Sc3Ru4Zn (space group R-3m) was studied in PET-OMat-S (machine-learned potential) (remark: without LO-TO splitting), where its highest zone-center phonon equals 247 cm-1.
Within PET-OMat-S (machine-learned potential), V6Pt7 (space group R-3m) (remark: without LO-TO splitting) is found to have a highest zone-center phonon of 311 cm-1.
Within MACE-MPA-0 (machine-learned potential), Pd2Cu3In3 (space group P-62m) (remark: doubtful: it relaxed to a cell whose proportions differ from the given one's by over 8%; without LO-TO splitting) is found to have a highest zone-center phonon of 178 cm-1.
Within PET-OMat-S (machine-learned potential), Li4YSc3Te8 (space group C2/m) (remark: without LO-TO splitting) is found to have a highest zone-center phonon of 305 cm-1.
Within MACE-MPA-0 (machine-learned potential), Zr5B4 (space group R-3m) (remark: without LO-TO splitting) is found to have a highest zone-center phonon of 459 cm-1.
Co2Ni (space group C2/m) was studied in EAM (force field) (remark: without LO-TO splitting), where its highest zone-center phonon equals 317 cm-1.
InAl2C (space group R-3m) was studied in MACE-MPA-0 (machine-learned potential) (remark: without LO-TO splitting), where its highest zone-center phonon equals 450 cm-1.
C16H4F6P2O2 (space group P-1) was studied in HSE06+D3(BJ) (remark: without LO-TO splitting), where its highest zone-center phonon equals 3254 cm-1.
Within SevenNet-l3i5 (machine-learned potential), LiLaRu2O6 (space group P4/mmm) (remark: without LO-TO splitting) is found to have a highest zone-center phonon of 656 cm-1.
Within PET-OMat-S (machine-learned potential), LiBaYICl5 (space group P1) (remark: without LO-TO splitting) is found to have a highest zone-center phonon of 257 cm-1.
Within PET-OMat-S (machine-learned potential), MoZrCN (space group P4mm) (remark: without LO-TO splitting) is found to have a highest zone-center phonon of 659 cm-1.
Within r2SCAN+D3(BJ), C18H10Cl2N2O4 (space group P21/c) (at 4 GPa) (remark: without LO-TO splitting) is found to have a highest zone-center phonon of 3286 cm-1.
Within GGA-PBEsol, SrLaZn2Si2 (space group P-3m1) (remark: without LO-TO splitting) is found to have a highest zone-center phonon of 319 cm-1.
Within GGA-PBEsol, PtAg3 (space group P63/mmc) (initial space group Cmcm) (remark: without LO-TO splitting) is found to have a highest zone-center phonon of 206 cm-1.
Ni2AgAl3 (space group P3m1) was studied in GGA-PBEsol (remark: without LO-TO splitting), where its highest zone-center phonon equals 365 cm-1.
HgZn3Se2Te2 (space group Pmm2) was studied in PET-OMat-S+D3(BJ) (machine-learned potential) (remark: without LO-TO splitting), where its highest zone-center phonon equals 208 cm-1.
CaHfN2 (space group I41/amd) was studied in GGA-PBEsol (remark: without LO-TO splitting), where its highest zone-center phonon equals 552 cm-1.
Within SevenNet-0 (machine-learned potential), Ag2In5 (space group C2/m) (remark: doubtful: it relaxed to a cell whose proportions differ from the given one's by over 8%; without LO-TO splitting) is found to have a highest zone-center phonon of 127 cm-1.
RuCo6Ag3 (space group P3m1) was studied in MACE-MPA-0 (machine-learned potential) (remark: without LO-TO splitting), where its highest zone-center phonon equals 241 cm-1.
Ca3Cu2Hg2P4 (space group P-3m1) was studied in r²SCAN (remark: without LO-TO splitting), where its highest zone-center phonon equals 274 cm-1.
CH6BF4N3 (space group R3m) (at 3 GPa) was studied in rVV10 (remark: without LO-TO splitting), where its highest zone-center phonon equals 3530 cm-1.
Within GGA-PBEsol, In2AlPAs2 (space group Imm2) (remark: without LO-TO splitting) is found to have a highest zone-center phonon of 383 cm-1.
Within GGA-PBEsol, Zn2AlNSe2 (space group Cmc21) (remark: without LO-TO splitting) is found to have a highest zone-center phonon of 746 cm-1.
Within rev-vdW-DF2, B4N2PAs (space group Pmm2) (remark: without LO-TO splitting) is found to have a highest zone-center phonon of 1264 cm-1.
Within r2SCAN+D3(BJ), CCl3F3Si (space group C2/m) (at 6 GPa) (remark: without LO-TO splitting) is found to have a highest zone-center phonon of 1234 cm-1.
Within PET-OMAD-S (machine-learned potential), ordered Sn0.25Ge0.25Si0.5O2 (space group P3) (remark: without LO-TO splitting) is found to have a highest zone-center phonon of 1164 cm-1.
Within PET-OMat-S (machine-learned potential), Nb2CSb MAX phase (space group P63/mmc) (remark: without LO-TO splitting) is found to have a highest zone-center phonon of 587 cm-1.
KScHfTiO6 (space group F-43m) was studied in GGA-PBEsol (remark: without LO-TO splitting), where its highest zone-center phonon equals 898 cm-1.
C5H5NO3 (space group Pnma) was studied in r2SCAN+D3(BJ) (remark: without LO-TO splitting), where its highest zone-center phonon equals 3218 cm-1.
In2AlNSb2 (space group F222) was studied in PET-OMAD-S (machine-learned potential) (remark: without LO-TO splitting), where its highest zone-center phonon equals 330 cm-1.
Within SevenNet-l3i5 (machine-learned potential), ordered AgAl0.25Ga0.75Te2 (space group C2) (remark: without LO-TO splitting) is found to have a highest zone-center phonon of 284 cm-1.
VMnCoPt (space group Pmmm) was studied in GGA-PBEsol (remark: doubtful; without LO-TO splitting), where its highest zone-center phonon equals 260 cm-1.